{"compound": "amorphous Al2O3 with 7.2 F per nm²", "system": "ligand transfer F* + Al(C2H5)3 → C2H5* + AlF(C2H5)2, which hands C2H5 to a top Al atom (originally bonded to 2 O and 2 F), 1.11 nm² cell", "method": "RPBE//r2SCAN+rVV10", "remark": "not checked against measurements; one patch of a glass that a learned potential made; the surface is metastable, as it has a lower form", "E(most strongly bound state found) − E(separated reactants) [eV]": -1.08, "reaction energy from the most strongly bound state found to the separated products [eV]": 0.90}